DFT results

isolated neutral H–Ge diatomic system, lowest electronic state found, relative to the separate atoms | scalar-relativistic ωB97M-V (remark: not checked against measurements) | interaction energy (0.6 Å apart) 43.24 eV | interaction energy (0.7 Å apart) 25.74 eV | interaction energy (0.8 Å apart) 14.80 eV | interaction energy (0.9 Å apart) 7.855 eV | interaction energy (1 Å apart) 3.439 eV | interaction energy (1.1 Å apart) 0.662 eV
isolated neutral Cs–Hf diatomic system, lowest electronic state found, relative to the separate atoms | scalar-relativistic Hartree-Fock (remark: not checked against measurements) | interaction energy (0.4 Å apart) 8458.1 eV | interaction energy (0.45 Å apart) 5835.1 eV | interaction energy (0.5 Å apart) 4161.3 eV | interaction energy (0.6 Å apart) 2279.3 eV | interaction energy (0.7 Å apart) 1309.9 eV | interaction energy (0.8 Å apart) 782.4 eV
isolated neutral P–Te diatomic system, lowest electronic state found, relative to the separate atoms | scalar-relativistic PBE0 (remark: not checked against measurements) | interaction energy (2 Å apart) -2.297 eV | interaction energy (2.2 Å apart) -3.128 eV
isolated neutral Cl–Cd diatomic system, lowest electronic state found, relative to the separate atoms | scalar-relativistic PBE0 (remark: not checked against measurements) | interaction energy (0.7 Å apart) 520.3 eV | interaction energy (0.8 Å apart) 309.3 eV | interaction energy (0.9 Å apart) 188.9 eV | interaction energy (1 Å apart) 119.6 eV | interaction energy (1.1 Å apart) 77.94 eV | interaction energy (1.2 Å apart) 51.46 eV
isolated neutral Ru–Cd diatomic system, lowest electronic state found, relative to the separate atoms | scalar-relativistic PBE0 (remark: not checked against measurements) | interaction energy (0.35 Å apart) 8351.8 eV | interaction energy (0.4 Å apart) 5722.8 eV | interaction energy (0.45 Å apart) 4091.8 eV | interaction energy (0.5 Å apart) 3028.0 eV | interaction energy (0.6 Å apart) 1731.6 eV | interaction energy (0.7 Å apart) 998.6 eV
isolated neutral Mo–Rh diatomic system, lowest electronic state found, relative to the separate atoms | scalar-relativistic LDA (remark: not checked against measurements) | interaction energy (0.3 Å apart) 11090.7 eV | interaction energy (0.35 Å apart) 7601.3 eV | interaction energy (0.4 Å apart) 5292.3 eV | interaction energy (0.45 Å apart) 3726.0 eV | interaction energy (0.5 Å apart) 2711.3 eV | interaction energy (0.6 Å apart) 1540.8 eV
an isolated pair of neutral Ti and In atoms, lowest electronic state found, relative to the separate atoms | scalar-relativistic ωB97M-V (remark: not checked against measurements) | interaction energy (2 Å apart) 2.767 eV | interaction energy (2.2 Å apart) 0.772 eV | interaction energy (2.4 Å apart) -0.094 eV
an isolated pair of neutral K and Ca atoms, lowest electronic state found, relative to the separate atoms | scalar-relativistic LDA (remark: not checked against measurements) | interaction energy (0.5 Å apart) 856.2 eV | interaction energy (0.6 Å apart) 521.1 eV | interaction energy (0.7 Å apart) 333.5 eV | interaction energy (0.8 Å apart) 209.9 eV | interaction energy (0.9 Å apart) 133.7 eV | interaction energy (1 Å apart) 90.30 eV
isolated neutral H–Mn diatomic system, lowest electronic state found, relative to the separate atoms | scalar-relativistic MP2 (remark: not checked against measurements; less sure, as one determinant describes the pair poorly) | interaction energy (1.1 Å apart) 2.222 eV | interaction energy (1.2 Å apart) 0.901 eV | interaction energy (1.3 Å apart) -0.125 eV
isolated neutral V–Hg diatomic system, lowest electronic state found, relative to the separate atoms | scalar-relativistic ωB97M-V (remark: not checked against measurements) | interaction energy (0.7 Å apart) 748.8 eV | interaction energy (0.8 Å apart) 440.3 eV | interaction energy (0.9 Å apart) 270.1 eV | interaction energy (1 Å apart) 171.2 eV | interaction energy (1.1 Å apart) 111.2 eV | interaction energy (1.2 Å apart) 73.73 eV
isolated neutral B–Na diatomic system, lowest electronic state found, relative to the separate atoms | scalar-relativistic PBE0 (remark: not checked against measurements) | interaction energy (1.2 Å apart) 8.699 eV | interaction energy (1.3 Å apart) 6.304 eV | interaction energy (1.4 Å apart) 4.468 eV | interaction energy (1.5 Å apart) 3.046 eV | interaction energy (1.6 Å apart) 1.959 eV | interaction energy (1.8 Å apart) 0.565 eV
isolated neutral H–Ar diatomic system, lowest electronic state found, relative to the separate atoms | scalar-relativistic PBE0 (remark: not checked against measurements) | interaction energy (0.05 Å apart) 3727.0 eV | interaction energy (0.07 Å apart) 2390.8 eV | interaction energy (0.1 Å apart) 1433.3 eV | interaction energy (0.125 Å apart) 1013.9 eV | interaction energy (0.15 Å apart) 753.6 eV | interaction energy (0.2 Å apart) 463.1 eV
isolated neutral Ti–La diatomic system, lowest electronic state found, relative to the separate atoms | scalar-relativistic PBE0 (remark: not checked against measurements) | interaction energy (0.3 Å apart) 7826.2 eV | interaction energy (0.35 Å apart) 5285.0 eV | interaction energy (0.4 Å apart) 3728.5 eV | interaction energy (0.45 Å apart) 2702.6 eV | interaction energy (0.5 Å apart) 1958.9 eV | interaction energy (0.6 Å apart) 1060.0 eV
isolated neutral He–Sn diatomic system, lowest electronic state found, relative to the separate atoms | scalar-relativistic MP2 (remark: not checked against measurements) | interaction energy (0.8 Å apart) 55.66 eV | interaction energy (0.9 Å apart) 35.57 eV | interaction energy (1 Å apart) 22.79 eV | interaction energy (1.1 Å apart) 14.71 eV | interaction energy (1.2 Å apart) 9.595 eV | interaction energy (1.3 Å apart) 6.343 eV
isolated neutral Pd–Au diatomic system, lowest electronic state found, relative to the separate atoms | scalar-relativistic MP2 (remark: not checked against measurements) | interaction energy (1.5 Å apart) 30.23 eV | interaction energy (1.6 Å apart) 18.48 eV | interaction energy (1.8 Å apart) 6.033 eV | interaction energy (2 Å apart) 0.994 eV | interaction energy (2.2 Å apart) -0.857 eV | interaction energy (2.4 Å apart) -1.325 eV
isolated neutral Nb–Ta diatomic system, lowest electronic state found, relative to the separate atoms | scalar-relativistic CCSD(T) (remark: not checked against measurements; lacks spin-orbit coupling, which matters here; less sure, as one determinant describes the pair poorly) | interaction energy (2 Å apart) -4.230 eV
an isolated pair of neutral Sb and Ir atoms, lowest electronic state found, relative to the separate atoms | scalar-relativistic MP2 (remark: not checked against measurements) | interaction energy (0.9 Å apart) 496.1 eV | interaction energy (1 Å apart) 314.2 eV
isolated neutral Sb–Ta diatomic system, lowest electronic state found, relative to the separate atoms | scalar-relativistic MP2 (remark: not checked against measurements; lacks spin-orbit coupling, which matters here) | interaction energy (1.1 Å apart) 185.3 eV | interaction energy (1.2 Å apart) 121.9 eV | interaction energy (1.3 Å apart) 80.10 eV | interaction energy (1.4 Å apart) 52.53 eV | interaction energy (1.5 Å apart) 34.37 eV | interaction energy (1.6 Å apart) 22.19 eV
an isolated pair of neutral Cl and Sn atoms, lowest electronic state found, relative to the separate atoms | scalar-relativistic r²SCAN (remark: not checked against measurements) | interaction energy (0.6 Å apart) 913.0 eV | interaction energy (0.7 Å apart) 543.0 eV | interaction energy (0.8 Å apart) 328.6 eV | interaction energy (0.9 Å apart) 207.4 eV | interaction energy (1 Å apart) 136.0 eV | interaction energy (1.1 Å apart) 91.09 eV
isolated neutral Rb–Hf diatomic system, lowest electronic state found, relative to the separate atoms | scalar-relativistic CCSD(T) (remark: not checked against measurements) | interaction energy (1 Å apart) 222.9 eV
isolated neutral B–Cr diatomic system, lowest electronic state found, relative to the separate atoms | scalar-relativistic Hartree-Fock (remark: not checked against measurements) | interaction energy (0.35 Å apart) 748.0 eV | interaction energy (0.4 Å apart) 537.1 eV | interaction energy (0.45 Å apart) 398.2 eV | interaction energy (0.5 Å apart) 300.3 eV | interaction energy (0.6 Å apart) 171.5 eV | interaction energy (0.7 Å apart) 97.33 eV
isolated neutral He–Ru diatomic system, lowest electronic state found, relative to the separate atoms | scalar-relativistic ωB97M-V (remark: not checked against measurements) | interaction energy (0.7 Å apart) 67.30 eV | interaction energy (0.8 Å apart) 40.66 eV | interaction energy (0.9 Å apart) 24.88 eV | interaction energy (1 Å apart) 15.20 eV | interaction energy (1.1 Å apart) 9.211 eV | interaction energy (1.2 Å apart) 5.544 eV
an isolated pair of neutral Tc and Pt atoms, lowest electronic state found, relative to the separate atoms | scalar-relativistic ωB97M-V (remark: not checked against measurements; lacks spin-orbit coupling, which matters here) | interaction energy (1.1 Å apart) 150.3 eV | interaction energy (1.2 Å apart) 91.41 eV | interaction energy (1.3 Å apart) 55.09 eV | interaction energy (1.4 Å apart) 32.73 eV | interaction energy (1.5 Å apart) 19.02 eV | interaction energy (1.6 Å apart) 10.70 eV
an isolated pair of neutral Ne and S atoms, lowest electronic state found, relative to the separate atoms | scalar-relativistic r²SCAN (remark: not checked against measurements) | interaction energy (0.8 Å apart) 87.24 eV | interaction energy (0.9 Å apart) 52.28 eV | interaction energy (1 Å apart) 32.27 eV | interaction energy (1.1 Å apart) 20.49 eV | interaction energy (1.2 Å apart) 13.40 eV | interaction energy (1.3 Å apart) 9.036 eV
an isolated pair of neutral Ar and In atoms, lowest electronic state found, relative to the separate atoms | scalar-relativistic PBE0 (remark: not checked against measurements) | interaction energy (3.25 Å apart) 0.033 eV
isolated neutral S–Kr diatomic system, lowest electronic state found, relative to the separate atoms | scalar-relativistic PBE0 (remark: not checked against measurements) | interaction energy (0.5 Å apart) 1155.3 eV | interaction energy (0.6 Å apart) 647.1 eV | interaction energy (0.7 Å apart) 395.1 eV | interaction energy (0.8 Å apart) 258.9 eV | interaction energy (0.9 Å apart) 174.2 eV | interaction energy (1 Å apart) 117.0 eV
isolated neutral P–Ge diatomic system, lowest electronic state found, relative to the separate atoms | scalar-relativistic ωB97M-V (remark: not checked against measurements) | interaction energy (0.2 Å apart) 9092.5 eV | interaction energy (0.25 Å apart) 5678.2 eV | interaction energy (0.3 Å apart) 3681.5 eV | interaction energy (0.35 Å apart) 2481.3 eV | interaction energy (0.4 Å apart) 1743.1 eV | interaction energy (0.45 Å apart) 1271.0 eV
isolated neutral Cs–Bi diatomic system, lowest electronic state found, relative to the separate atoms | scalar-relativistic MP2 (remark: not checked against measurements) | interaction energy (1 Å apart) 409.5 eV | interaction energy (1.1 Å apart) 269.3 eV
isolated neutral Cr–Se diatomic system, lowest electronic state found, relative to the separate atoms | scalar-relativistic PBE0 (remark: not checked against measurements) | interaction energy (0.25 Å apart) 8636.8 eV | interaction energy (0.3 Å apart) 5635.4 eV | interaction energy (0.35 Å apart) 3897.4 eV | interaction energy (0.4 Å apart) 2658.7 eV | interaction energy (0.45 Å apart) 1849.5 eV | interaction energy (0.5 Å apart) 1327.2 eV
isolated neutral Nb–Ru diatomic system, lowest electronic state found, relative to the separate atoms | scalar-relativistic Hartree-Fock (remark: not checked against measurements) | interaction energy (0.3 Å apart) 10721.9 eV | interaction energy (0.35 Å apart) 7317.9 eV | interaction energy (0.4 Å apart) 5168.7 eV | interaction energy (0.45 Å apart) 3625.5 eV | interaction energy (0.5 Å apart) 2618.8 eV | interaction energy (0.6 Å apart) 1481.3 eV
an isolated pair of neutral S and Nb atoms, lowest electronic state found, relative to the separate atoms | scalar-relativistic LDA (remark: not checked against measurements) | interaction energy (1.1 Å apart) 68.09 eV | interaction energy (1.2 Å apart) 42.39 eV | interaction energy (1.3 Å apart) 25.26 eV | interaction energy (1.4 Å apart) 13.75 eV | interaction energy (1.5 Å apart) 5.971 eV | interaction energy (1.6 Å apart) 0.786 eV
isolated neutral Si–Tl diatomic system, lowest electronic state found, relative to the separate atoms | scalar-relativistic LDA (remark: not checked against measurements; lacks spin-orbit coupling, which matters here) | interaction energy (1 Å apart) 133.3 eV | interaction energy (1.1 Å apart) 84.54 eV | interaction energy (1.2 Å apart) 54.34 eV | interaction energy (1.3 Å apart) 35.11 eV | interaction energy (1.4 Å apart) 22.54 eV | interaction energy (1.5 Å apart) 14.16 eV